Relaxed structures from a DFT study of Zr on S's site in free-standing monolayer 2H-MoS2

They can include metastable forms and reference structures, such as a clean host or a free molecule. Learned potentials proposed many of the starting structures, and made any amorphous part.

A slab (Mo36S71Zr, charge +2), relaxed in r2SCAN+rVV10:
108
Lattice="19.0338 0 0 -9.5169 16.4837 0 0 0 19" pbc="T T F"
S 0.012 1.826 7.642
S 3.244 1.791 7.743
S 15.842 1.848 7.738
S 1.596 4.663 7.72
S 7.897 15.52 7.729
S 6.362 1.844 7.836
S 12.685 1.841 7.831
S -1.602 4.576 7.767
S 4.782 4.596 7.823
S 14.273 4.59 7.845
S -0.011 7.344 7.835
S 3.186 7.334 7.846
S 3.162 12.808 7.84
S 6.347 12.8 7.84
S -7.913 15.55 7.798
S -4.755 15.552 7.844
S 1.572 15.566 7.839
S 4.732 15.554 7.807
S 9.524 1.838 7.851
S 7.948 4.59 7.855
S 11.11 4.588 7.86
S -3.181 7.319 7.862
S 6.359 7.338 7.86
S 9.529 7.333 7.874
S 12.691 7.33 7.877
S -4.769 10.07 7.887
S -1.602 10.072 7.867
S 1.581 10.073 7.853
S 4.764 10.069 7.86
S 7.942 10.072 7.87
S 11.107 10.072 7.885
S -6.368 12.816 7.881
S -3.189 12.815 7.872
S -0.014 12.816 7.857
S 9.534 12.81 7.861
S -1.594 15.567 7.853
Mo 18.969 0.035 9.23
Mo -1.536 2.679 9.236
Mo 1.601 2.775 9.171
Mo 15.889 0.006 9.309
Mo 0.011 5.455 9.332
Mo 3.162 0.013 9.355
Mo 6.331 0.011 9.402
Mo 9.514 0.004 9.404
Mo 12.689 0.004 9.38
Mo 11.116 2.749 9.408
Mo 14.302 2.74 9.373
Mo 4.759 2.77 9.366
Mo 7.938 2.754 9.407
Mo -3.152 5.464 9.395
Mo 3.171 5.472 9.374
Mo 6.353 5.5 9.407
Mo 9.526 5.497 9.423
Mo 12.697 5.491 9.421
Mo -1.59 8.228 9.413
Mo 1.587 8.232 9.4
Mo 4.763 8.237 9.416
Mo 7.938 8.244 9.429
Mo 11.108 8.241 9.44
Mo 14.28 8.23 9.438
Mo -3.18 10.987 9.434
Mo -0.006 10.983 9.416
Mo 3.17 10.985 9.409
Mo 6.349 10.99 9.417
Mo 9.517 10.993 9.435
Mo 12.681 10.992 9.447
Mo -4.779 13.744 9.425
Mo -1.596 13.739 9.417
Mo 1.583 13.737 9.401
Mo 4.758 13.733 9.383
Mo 7.936 13.754 9.381
Mo 11.08 13.758 9.423
S 3.118 1.843 10.924
S 12.72 1.825 10.944
S 15.968 1.808 10.87
S 6.331 1.85 10.944
S -1.508 4.443 10.882
S 1.525 4.461 10.896
S 4.755 4.581 10.94
S 0.004 7.272 10.931
S 4.79 15.589 10.905
S 7.946 15.66 10.892
S 9.525 1.833 10.963
S 7.934 4.579 10.971
S 11.114 4.57 10.977
S 14.301 4.552 10.952
S -3.153 7.286 10.973
S 3.163 7.294 10.951
S 6.345 7.324 10.976
S 9.519 7.322 10.99
S 12.697 7.312 10.993
S -4.757 10.066 10.996
S -1.584 10.06 10.977
S 1.585 10.06 10.965
S 4.755 10.074 10.97
S 7.925 10.077 10.986
S 11.097 10.074 11.001
S -6.369 12.845 10.987
S -3.183 12.83 10.981
S 0.001 12.823 10.966
S 3.176 12.828 10.955
S 6.348 12.846 10.95
S 9.496 12.843 10.97
S -4.788 15.595 10.951
S -1.596 15.58 10.963
S 1.595 15.573 10.951
S -8.014 15.712 10.966
Zr 0.606 1.682 11.358

A slab (Mo36S71Zr, charge +2, net moment 2 μB), relaxed in r2SCAN+rVV10:
108
Lattice="19.0338 0 0 -9.5169 16.4837 0 0 0 19" pbc="T T F"
S -0.008 1.834 7.614
S 3.238 1.816 7.727
S 1.596 4.637 7.729
S -7.891 15.52 7.736
S 7.889 15.53 7.732
S 6.362 1.846 7.844
S 12.687 1.841 7.849
S 15.845 1.845 7.768
S -1.607 4.587 7.77
S 4.775 4.588 7.84
S 14.264 4.586 7.847
S -0.005 7.347 7.83
S 9.52 12.803 7.846
S -4.739 15.554 7.826
S 4.737 15.559 7.826
S 9.523 1.839 7.865
S 7.94 4.587 7.87
S 11.103 4.584 7.871
S -3.182 7.322 7.855
S 3.187 7.328 7.854
S 6.353 7.329 7.873
S 9.519 7.327 7.88
S 12.685 7.326 7.874
S -4.765 10.065 7.871
S -1.592 10.075 7.858
S 1.591 10.073 7.858
S 4.766 10.069 7.874
S 7.934 10.067 7.875
S 11.102 10.064 7.875
S -6.353 12.801 7.852
S -3.174 12.812 7.856
S -0.001 12.819 7.86
S 3.173 12.814 7.857
S 6.351 12.806 7.853
S -1.58 15.57 7.852
S 1.581 15.569 7.853
Mo 0.005 0.032 9.173
Mo 1.566 2.724 9.163
Mo 3.153 0.013 9.323
Mo 15.884 0.018 9.33
Mo -1.524 2.711 9.261
Mo -0.004 5.463 9.332
Mo 6.339 0.008 9.396
Mo 9.518 0.003 9.415
Mo 12.694 0.005 9.4
Mo 11.112 2.75 9.423
Mo 14.3 2.749 9.388
Mo 4.747 2.751 9.376
Mo 7.932 2.753 9.421
Mo 3.158 5.468 9.382
Mo 6.343 5.493 9.423
Mo 9.521 5.495 9.435
Mo 12.693 5.493 9.425
Mo 15.871 5.47 9.391
Mo -1.589 8.234 9.405
Mo 1.587 8.23 9.403
Mo 4.761 8.232 9.428
Mo 7.933 8.242 9.438
Mo 11.104 8.239 9.438
Mo 14.278 8.232 9.428
Mo -3.176 10.986 9.42
Mo 0 10.984 9.415
Mo 3.174 10.987 9.421
Mo 6.352 10.992 9.429
Mo 9.518 10.991 9.428
Mo 12.684 10.988 9.428
Mo -4.769 13.737 9.401
Mo -1.592 13.739 9.412
Mo 1.589 13.738 9.413
Mo 4.768 13.74 9.401
Mo 11.091 13.749 9.386
Mo 7.945 13.761 9.383
S 3.061 1.827 10.905
S 15.973 1.826 10.89
S 1.503 4.443 10.875
S -1.526 4.48 10.894
S 4.737 4.567 10.949
S -0.002 7.277 10.93
S -4.795 15.591 10.925
S 4.797 15.592 10.927
S -7.987 15.683 10.914
S 7.998 15.702 10.873
S 6.322 1.836 10.953
S 9.521 1.831 10.976
S 12.722 1.831 10.96
S 7.928 4.576 10.985
S 11.112 4.574 10.987
S 14.297 4.564 10.96
S -3.156 7.295 10.964
S 3.157 7.289 10.96
S 6.341 7.319 10.989
S 9.518 7.324 10.996
S 12.697 7.319 10.99
S -4.756 10.07 10.982
S -1.585 10.063 10.971
S 1.584 10.059 10.97
S 4.758 10.073 10.981
S 7.933 10.08 10.991
S 11.103 10.077 10.991
S -6.361 12.842 10.96
S -3.183 12.828 10.967
S -0.002 12.822 10.968
S 3.182 12.829 10.968
S 9.513 12.847 10.955
S 6.365 12.852 10.96
S -1.597 15.575 10.965
S 1.596 15.572 10.966
Zr 0.481 1.59 11.386

A slab (Mo36S71Zr), relaxed in r2SCAN+rVV10:
108
Lattice="19.0338 0 0 -9.5169 16.4837 0 0 0 19" pbc="T T F"
S 0.001 1.831 7.691
S 3.241 1.798 7.825
S 15.797 1.8 7.827
S -1.592 4.651 7.827
S 1.591 4.653 7.824
S -7.868 15.526 7.825
S 7.87 15.527 7.825
S 4.77 4.584 7.945
S 14.266 4.585 7.947
S 0 7.372 7.924
S 9.518 12.809 7.945
S -4.717 15.544 7.925
S 4.719 15.545 7.924
S 6.359 1.838 7.958
S 9.518 1.836 7.984
S 12.677 1.838 7.958
S 7.936 4.581 7.986
S 11.101 4.582 7.987
S -3.184 7.334 7.959
S 3.185 7.335 7.956
S 6.35 7.328 7.985
S 9.518 7.326 7.995
S 12.686 7.328 7.987
S -4.762 10.071 7.985
S -1.59 10.084 7.97
S 1.59 10.084 7.969
S 4.763 10.071 7.982
S 7.932 10.069 7.985
S 11.104 10.068 7.986
S -6.343 12.805 7.959
S -3.165 12.811 7.971
S 0 12.821 7.976
S 3.165 12.812 7.969
S 6.344 12.806 7.957
S -1.574 15.566 7.97
S 1.575 15.566 7.97
Mo 0.002 0.024 9.265
Mo -1.562 2.734 9.269
Mo 1.567 2.735 9.264
Mo 3.17 0.001 9.412
Mo 15.864 0.002 9.412
Mo 0 5.492 9.412
Mo 6.344 0.002 9.508
Mo 9.518 0.001 9.534
Mo 12.692 0.001 9.507
Mo 4.732 2.743 9.477
Mo 7.925 2.747 9.536
Mo 11.11 2.747 9.536
Mo 14.304 2.743 9.478
Mo -3.154 5.473 9.479
Mo 3.156 5.473 9.475
Mo 6.338 5.49 9.531
Mo 9.518 5.494 9.548
Mo 12.698 5.49 9.533
Mo -4.754 8.236 9.537
Mo -1.586 8.24 9.508
Mo 1.587 8.24 9.507
Mo 4.756 8.236 9.535
Mo 7.931 8.242 9.547
Mo 11.105 8.242 9.548
Mo -6.347 10.994 9.537
Mo -3.173 10.989 9.535
Mo 0 10.988 9.53
Mo 3.174 10.989 9.533
Mo 6.348 10.995 9.535
Mo 9.518 10.998 9.531
Mo -4.76 13.737 9.508
Mo -1.587 13.737 9.53
Mo 1.588 13.737 9.53
Mo 4.761 13.737 9.506
Mo -7.94 13.762 9.478
Mo 7.941 13.762 9.476
S 3.022 1.821 10.967
S 16.013 1.82 10.967
S -1.5 4.453 10.968
S 1.503 4.454 10.965
S 4.721 4.557 11.049
S 0.001 7.282 11.028
S 9.517 12.864 11.05
S -4.796 15.59 11.028
S 4.797 15.59 11.027
S -7.996 15.704 10.968
S 7.997 15.703 10.965
S 6.302 1.833 11.062
S 9.518 1.831 11.091
S 12.734 1.832 11.063
S 7.919 4.574 11.095
S 11.116 4.574 11.096
S 14.314 4.556 11.051
S -3.15 7.288 11.063
S 3.152 7.288 11.061
S 6.335 7.318 11.094
S 9.517 7.326 11.105
S 12.7 7.318 11.097
S -4.757 10.073 11.092
S -1.584 10.06 11.081
S 1.586 10.06 11.08
S 4.759 10.074 11.09
S 7.933 10.086 11.095
S 11.101 10.086 11.096
S -3.182 12.829 11.082
S 0.001 12.821 11.086
S 3.184 12.828 11.08
S -6.367 12.858 11.063
S 6.368 12.858 11.061
S -1.598 15.573 11.081
S 1.599 15.573 11.081
Zr 0.012 1.828 11.309

A slab (Mo36S71Zr), relaxed in r2SCAN+rVV10:
108
Lattice="19.0338 0 0 -9.5169 16.4837 0 0 0 19" pbc="T T F"
S 0.001 1.828 7.691
S 3.239 1.796 7.827
S 15.794 1.795 7.824
S 1.593 4.649 7.826
S -1.591 4.65 7.824
S -7.869 15.523 7.826
S 7.871 15.522 7.826
S 4.77 4.581 7.946
S 14.265 4.581 7.945
S 0.001 7.369 7.924
S 9.518 12.805 7.946
S -4.717 15.541 7.925
S 4.719 15.54 7.924
S 6.359 1.834 7.958
S 9.517 1.832 7.984
S 12.676 1.834 7.958
S 7.935 4.578 7.987
S 11.1 4.578 7.986
S -3.184 7.331 7.958
S 3.186 7.331 7.959
S 6.35 7.324 7.987
S 9.517 7.322 7.996
S 12.685 7.325 7.986
S -4.762 10.068 7.984
S -1.589 10.081 7.971
S 1.591 10.081 7.971
S 4.763 10.067 7.985
S 7.932 10.065 7.987
S 11.103 10.065 7.987
S -6.343 12.802 7.958
S -3.164 12.808 7.971
S 0.001 12.817 7.977
S 3.166 12.808 7.971
S 6.345 12.801 7.959
S -1.574 15.562 7.971
S 1.575 15.562 7.97
Mo 0 0.022 9.267
Mo -1.566 2.732 9.263
Mo 1.565 2.731 9.267
Mo 0.001 5.488 9.412
Mo -6.346 16.481 9.413
Mo 6.348 16.481 9.412
Mo 4.732 2.739 9.478
Mo 7.925 2.743 9.537
Mo 11.11 2.743 9.536
Mo 14.303 2.739 9.476
Mo -3.154 5.469 9.476
Mo 3.156 5.469 9.478
Mo 6.338 5.486 9.533
Mo 9.518 5.49 9.549
Mo 12.698 5.486 9.532
Mo -4.754 8.233 9.536
Mo -1.586 8.236 9.508
Mo 1.587 8.236 9.508
Mo 4.756 8.232 9.537
Mo 7.931 8.238 9.549
Mo 11.104 8.239 9.549
Mo -6.347 10.991 9.537
Mo -3.172 10.985 9.534
Mo 0.001 10.984 9.531
Mo 3.174 10.985 9.535
Mo 6.349 10.991 9.537
Mo 9.518 10.994 9.533
Mo -4.76 13.733 9.508
Mo -1.586 13.733 9.531
Mo 1.588 13.733 9.531
Mo 4.761 13.733 9.508
Mo -7.94 13.758 9.478
Mo 7.942 13.759 9.478
Mo -3.173 16.481 9.508
Mo 0.001 16.481 9.534
Mo 3.175 16.481 9.508
S 3.023 1.817 10.966
S 16.013 1.817 10.965
S -1.501 4.449 10.965
S 1.502 4.45 10.967
S 14.314 4.553 11.049
S 0.001 7.278 11.028
S -4.796 15.586 11.028
S 4.797 15.586 11.028
S -7.996 15.7 10.966
S 7.997 15.701 10.967
S 6.302 1.829 11.063
S 9.518 1.827 11.092
S 12.734 1.829 11.062
S 4.721 4.553 11.051
S 7.919 4.57 11.096
S 11.116 4.57 11.096
S -3.15 7.283 11.062
S 3.152 7.284 11.063
S 6.335 7.314 11.097
S 9.518 7.322 11.106
S 12.7 7.314 11.096
S -4.757 10.07 11.092
S -1.584 10.056 11.081
S 1.585 10.056 11.082
S 4.759 10.07 11.092
S 7.934 10.083 11.097
S 11.102 10.083 11.096
S -3.182 12.825 11.082
S 0.001 12.817 11.087
S 3.184 12.825 11.082
S -6.366 12.854 11.063
S 6.368 12.855 11.063
S 9.518 12.861 11.051
S -1.597 15.569 11.082
S 1.599 15.57 11.081
Zr -0.008 1.834 11.309

A slab (Mo36S71Zr, charge +1, net moment 1 μB), relaxed in r2SCAN+rVV10:
108
Lattice="19.0338 0 0 -9.5169 16.4837 0 0 0 19" pbc="T T F"
S 0.005 1.829 7.666
S 3.24 1.801 7.773
S 15.845 1.836 7.797
S -1.598 4.59 7.8
S 1.591 4.661 7.754
S -7.877 15.527 7.779
S 7.866 15.524 7.756
S 6.357 1.845 7.889
S 9.522 1.838 7.908
S 12.688 1.841 7.888
S 4.777 4.585 7.871
S 7.942 4.582 7.908
S 11.107 4.581 7.912
S 14.272 4.582 7.887
S -3.181 7.322 7.892
S 3.186 7.337 7.879
S 6.354 7.329 7.904
S 9.524 7.324 7.916
S 12.69 7.323 7.914
S -0.007 7.359 7.859
S -4.763 10.067 7.912
S -1.596 10.08 7.897
S 1.585 10.082 7.89
S 4.762 10.071 7.9
S 7.935 10.066 7.905
S 11.106 10.064 7.912
S -6.352 12.805 7.895
S -3.176 12.816 7.901
S -0.007 12.823 7.899
S 3.163 12.815 7.888
S 6.342 12.803 7.878
S 9.524 12.804 7.875
S -4.737 15.554 7.87
S -1.585 15.571 7.899
S 1.575 15.571 7.894
S 4.726 15.556 7.855
Mo 19.017 0 9.211
Mo 1.587 2.761 9.203
Mo -1.522 2.707 9.286
Mo 3.16 0.008 9.366
Mo 6.336 0.008 9.443
Mo 12.692 0.004 9.436
Mo 15.875 0.003 9.357
Mo 14.306 2.743 9.423
Mo 4.74 2.756 9.415
Mo -3.153 5.469 9.426
Mo 0.003 5.48 9.359
Mo 3.164 5.478 9.405
Mo -1.588 8.236 9.44
Mo 1.586 8.238 9.431
Mo -4.77 13.74 9.446
Mo 4.76 13.737 9.429
Mo 7.94 13.753 9.406
Mo 11.085 13.752 9.422
Mo 9.515 0.004 9.459
Mo 11.115 2.748 9.463
Mo 7.931 2.751 9.462
Mo 6.345 5.494 9.454
Mo 9.522 5.494 9.472
Mo 12.7 5.489 9.464
Mo -4.753 8.232 9.466
Mo 4.759 8.238 9.454
Mo 7.934 8.241 9.467
Mo 11.107 8.239 9.474
Mo -3.177 10.988 9.462
Mo -0.003 10.988 9.452
Mo 3.172 10.989 9.45
Mo 6.348 10.991 9.454
Mo 9.518 10.991 9.458
Mo 12.685 10.989 9.467
Mo -1.593 13.74 9.457
Mo 1.585 13.739 9.451
S 3.054 1.833 10.949
S 15.986 1.813 10.92
S -1.507 4.474 10.922
S 1.517 4.473 10.903
S 7.983 15.679 10.904
S 6.314 1.842 10.994
S 9.522 1.833 11.017
S 12.728 1.829 10.997
S 4.734 4.575 10.98
S 7.926 4.579 11.021
S 11.116 4.573 11.024
S 14.309 4.558 10.994
S -3.151 7.293 11.001
S 0.003 7.287 10.961
S 3.157 7.296 10.985
S 6.339 7.323 11.016
S 9.519 7.325 11.029
S 12.7 7.317 11.026
S -4.757 10.069 11.021
S -1.585 10.063 11.008
S 1.585 10.062 11.001
S 4.757 10.074 11.009
S 7.93 10.08 11.017
S 11.1 10.078 11.025
S -6.369 12.844 10.999
S -3.185 12.829 11.011
S -0.001 12.822 11.008
S 3.181 12.827 11
S 6.361 12.849 10.985
S 9.506 12.846 10.984
S -4.796 15.591 10.971
S -1.599 15.576 11.009
S 1.596 15.572 11.005
S 4.792 15.585 10.958
S -7.995 15.681 10.955
Zr 0.44 1.6 11.334

A slab (Mo36S71Zr, charge -2), relaxed in r2SCAN+rVV10:
108
Lattice="19.0338 0 0 -9.5169 16.4837 0 0 0 19" pbc="T T F"
S -0.005 1.825 7.697
S 3.238 1.793 7.843
S 15.787 1.792 7.845
S -1.597 4.649 7.845
S 1.588 4.65 7.844
S -7.872 15.518 7.845
S 7.863 15.518 7.845
S 6.357 1.833 7.993
S 9.513 1.831 8.026
S 12.669 1.833 7.994
S 4.767 4.58 7.98
S 7.932 4.577 8.028
S 11.094 4.577 8.029
S 14.258 4.58 7.981
S -3.191 7.33 7.994
S 3.182 7.33 7.993
S 6.346 7.323 8.028
S 9.512 7.32 8.04
S 12.679 7.323 8.029
S -0.005 7.37 7.957
S -4.768 10.064 8.027
S -1.595 10.079 8.012
S 1.586 10.079 8.011
S 4.759 10.065 8.026
S 7.927 10.061 8.029
S 11.098 10.061 8.029
S -6.347 12.797 7.993
S -3.169 12.805 8.012
S -0.004 12.815 8.02
S 3.16 12.805 8.011
S 6.338 12.797 7.994
S 9.512 12.8 7.98
S -4.719 15.537 7.957
S 4.71 15.537 7.958
S -1.578 15.56 8.011
S 1.569 15.56 8.012
Mo -0.004 0.022 9.274
Mo -1.567 2.727 9.273
Mo 1.558 2.728 9.273
Mo 3.162 -0.001 9.431
Mo -0.004 5.481 9.431
Mo 6.347 16.482 9.432
Mo 6.336 -0.002 9.539
Mo 12.689 -0.002 9.54
Mo 4.722 2.732 9.501
Mo 14.303 2.732 9.502
Mo -3.153 5.465 9.502
Mo 3.144 5.465 9.501
Mo -1.592 8.23 9.54
Mo 1.583 8.229 9.539
Mo -4.769 13.732 9.54
Mo 4.76 13.732 9.54
Mo -7.944 13.762 9.502
Mo 7.934 13.763 9.502
Mo 7.918 2.742 9.572
Mo 11.108 2.741 9.573
Mo 6.33 5.483 9.566
Mo 9.513 5.488 9.588
Mo 12.694 5.483 9.567
Mo 4.75 8.228 9.572
Mo 7.926 8.236 9.588
Mo 11.099 8.236 9.588
Mo 14.275 8.228 9.573
Mo -3.179 10.982 9.571
Mo -0.005 10.981 9.568
Mo 3.17 10.982 9.571
Mo 6.345 10.991 9.573
Mo 9.512 10.994 9.567
Mo 12.68 10.991 9.573
Mo -1.592 13.731 9.568
Mo 1.584 13.732 9.568
Mo -0.004 16.48 9.571
S 3.004 1.815 10.982
S 16.019 1.816 10.982
S -1.501 4.437 10.982
S 1.492 4.437 10.981
S -8.007 15.707 10.982
S 7.999 15.708 10.982
S 6.29 1.828 11.089
S 9.513 1.827 11.123
S 12.736 1.828 11.09
S 4.708 4.545 11.071
S 14.317 4.546 11.072
S 7.911 4.568 11.128
S 11.114 4.568 11.128
S -3.153 7.275 11.09
S -0.004 7.267 11.051
S 3.145 7.275 11.089
S 6.328 7.309 11.128
S 9.512 7.32 11.141
S 12.697 7.309 11.128
S 1.581 10.05 11.112
S -4.764 10.067 11.123
S -1.59 10.05 11.112
S 4.755 10.067 11.123
S 7.93 10.083 11.128
S 11.095 10.083 11.128
S -3.191 12.824 11.112
S -0.004 12.815 11.118
S 3.183 12.824 11.112
S -6.376 12.857 11.09
S 6.367 12.857 11.09
S 9.512 12.868 11.072
S -4.808 15.589 11.051
S -1.606 15.57 11.112
S 1.597 15.57 11.112
S 4.8 15.588 11.051
Zr -0.004 1.826 11.303

A slab (Mo36S71Zr, charge -2), relaxed in r2SCAN+rVV10:
108
Lattice="19.0338 0 0 -9.5169 16.4837 0 0 0 19" pbc="T T F"
S 0.008 1.827 7.697
S 3.249 1.794 7.842
S 15.799 1.793 7.843
S -1.585 4.653 7.842
S 1.6 4.651 7.843
S -7.861 15.519 7.843
S 7.875 15.52 7.844
S 6.367 1.834 7.992
S 9.524 1.833 8.024
S 12.681 1.834 7.991
S 4.776 4.582 7.98
S 7.942 4.578 8.027
S 11.105 4.578 8.026
S 14.271 4.581 7.978
S -3.179 7.332 7.991
S 3.193 7.332 7.992
S 6.356 7.324 8.028
S 9.523 7.322 8.038
S 12.69 7.324 8.026
S 0.007 7.372 7.956
S -4.757 10.066 8.024
S -1.584 10.081 8.009
S 1.598 10.081 8.01
S 4.77 10.066 8.025
S 7.938 10.063 8.027
S 11.109 10.063 8.026
S -6.337 12.799 7.992
S -3.158 12.807 8.009
S 0.007 12.817 8.018
S 3.171 12.807 8.01
S 6.35 12.799 7.992
S 9.522 12.802 7.979
S -4.708 15.538 7.955
S 4.723 15.538 7.956
S -1.567 15.562 8.009
S 1.581 15.562 8.009
Mo 0.007 0.023 9.274
Mo -1.555 2.73 9.271
Mo 1.57 2.73 9.273
Mo 3.173 -0.002 9.43
Mo 0.009 5.482 9.431
Mo 6.36 16.482 9.431
Mo 6.347 0 9.538
Mo 12.701 0 9.538
Mo 4.732 2.734 9.501
Mo 14.315 2.734 9.5
Mo -3.142 5.467 9.5
Mo 3.154 5.468 9.502
Mo -1.581 8.232 9.538
Mo 1.595 8.232 9.538
Mo -4.758 13.734 9.538
Mo 4.772 13.734 9.538
Mo -7.933 13.764 9.501
Mo 7.945 13.765 9.502
Mo 7.929 2.743 9.57
Mo 11.119 2.743 9.57
Mo 6.342 5.484 9.565
Mo 9.524 5.489 9.586
Mo 12.706 5.484 9.564
Mo -4.747 8.23 9.57
Mo 4.76 8.229 9.571
Mo 7.937 8.237 9.586
Mo 11.11 8.238 9.586
Mo -6.343 10.992 9.57
Mo -3.167 10.983 9.569
Mo 0.006 10.983 9.566
Mo 3.181 10.984 9.569
Mo 6.356 10.993 9.571
Mo 9.524 10.996 9.565
Mo -1.581 13.733 9.565
Mo 1.595 13.733 9.566
Mo 0.008 16.481 9.569
S 3.019 1.817 10.98
S 16.032 1.817 10.98
S -1.489 4.439 10.98
S 1.502 4.438 10.983
S -4.797 15.589 11.05
S -7.995 15.707 10.98
S 8.011 15.71 10.983
S 6.301 1.829 11.088
S 9.524 1.828 11.12
S 12.747 1.83 11.088
S 4.718 4.548 11.071
S 14.329 4.548 11.07
S 7.923 4.569 11.126
S 11.126 4.569 11.126
S -3.142 7.277 11.088
S 0.006 7.27 11.05
S 3.155 7.277 11.09
S 6.339 7.31 11.127
S 9.524 7.321 11.139
S 12.708 7.311 11.126
S -4.753 10.068 11.121
S -1.579 10.052 11.11
S 1.592 10.052 11.11
S 4.766 10.069 11.122
S 7.941 10.084 11.127
S 11.107 10.084 11.126
S -3.18 12.826 11.11
S 0.006 12.817 11.116
S 3.193 12.826 11.11
S -6.365 12.858 11.088
S 6.378 12.859 11.09
S 9.523 12.87 11.071
S -1.594 15.572 11.11
S 1.609 15.572 11.11
S 4.811 15.59 11.05
Zr 0 1.833 11.303

A slab (Mo36S71Zr, charge -2, net moment 2 μB), relaxed in r2SCAN+rVV10:
108
Lattice="19.0338 0 0 -9.5169 16.4837 0 0 0 19" pbc="T T F"
S 0.004 1.829 7.696
S 3.246 1.797 7.844
S 15.797 1.796 7.843
S -1.588 4.653 7.844
S 1.597 4.653 7.844
S -7.864 15.522 7.844
S 7.872 15.522 7.845
S 6.364 1.837 7.991
S 9.521 1.835 8.024
S 12.678 1.837 7.991
S 4.775 4.585 7.979
S 7.94 4.581 8.026
S 11.102 4.581 8.026
S 14.268 4.584 7.979
S -3.182 7.334 7.992
S 3.191 7.334 7.993
S 6.354 7.327 8.027
S 9.521 7.324 8.038
S 12.688 7.327 8.027
S 0.005 7.373 7.956
S -4.759 10.069 8.024
S -1.586 10.083 8.009
S 1.595 10.083 8.01
S 4.768 10.069 8.025
S 7.936 10.066 8.027
S 11.106 10.066 8.027
S -6.339 12.802 7.992
S -3.16 12.809 8.009
S 0.005 12.819 8.017
S 3.169 12.809 8.01
S 6.348 12.802 7.993
S 9.521 12.805 7.98
S -4.712 15.541 7.955
S 4.72 15.541 7.956
S -1.57 15.564 8.009
S 1.579 15.564 8.009
Mo 0.004 0.027 9.274
Mo -1.557 2.731 9.273
Mo 1.566 2.731 9.273
Mo 3.17 0.002 9.43
Mo 15.873 0.002 9.431
Mo 0.004 5.485 9.431
Mo 6.344 0.002 9.537
Mo 12.698 0.002 9.538
Mo 4.73 2.737 9.501
Mo 14.312 2.737 9.5
Mo -3.144 5.468 9.501
Mo 3.153 5.468 9.502
Mo -1.583 8.234 9.538
Mo 1.592 8.234 9.538
Mo -4.76 13.736 9.537
Mo 4.769 13.737 9.538
Mo -7.935 13.767 9.501
Mo 7.944 13.768 9.502
Mo 9.521 0 9.568
Mo 7.926 2.745 9.57
Mo 11.116 2.746 9.57
Mo 6.339 5.487 9.565
Mo 9.521 5.492 9.585
Mo 12.703 5.487 9.565
Mo -4.75 8.232 9.57
Mo 4.759 8.232 9.571
Mo 7.935 8.24 9.586
Mo 11.108 8.24 9.586
Mo -6.345 10.995 9.57
Mo -3.17 10.986 9.568
Mo 0.004 10.985 9.565
Mo 3.178 10.986 9.569
Mo 6.354 10.995 9.571
Mo 9.521 10.998 9.566
Mo -1.584 13.736 9.565
Mo 1.593 13.736 9.565
S 3.015 1.819 10.98
S 16.027 1.82 10.98
S -1.492 4.442 10.981
S 1.5 4.441 10.982
S 0.004 7.271 11.05
S -4.8 15.592 11.049
S 4.808 15.593 11.05
S -7.999 15.712 10.981
S 8.007 15.712 10.982
S 6.298 1.832 11.087
S 9.521 1.83 11.12
S 12.744 1.832 11.088
S 4.717 4.55 11.071
S 7.92 4.571 11.126
S 11.122 4.571 11.126
S 14.325 4.55 11.071
S -3.145 7.279 11.088
S 3.153 7.279 11.089
S 6.337 7.313 11.127
S 9.521 7.324 11.139
S 12.706 7.313 11.126
S -4.755 10.071 11.12
S -1.581 10.054 11.11
S 1.589 10.054 11.11
S 4.764 10.071 11.121
S 7.938 10.087 11.127
S 11.105 10.087 11.126
S -3.182 12.828 11.109
S 0.004 12.819 11.115
S 3.191 12.828 11.11
S -6.367 12.861 11.088
S 6.376 12.862 11.089
S 9.522 12.872 11.071
S -1.598 15.574 11.109
S 1.606 15.574 11.109
Zr 0.004 1.833 11.304
